| compound | space group | case | theory | remark | defect formation enthalpy ΔHf [eV] |
|---|---|---|---|---|---|
| Y3Pt2Ni | P2_1/m | neutral vacant platinum site (next to 2 Ni and 7 Y), 24-atom cell, from the pure elements | hybrid DFT (HSE06) | doubtful: it includes the strain energy of another functional's geometry | 3.11 |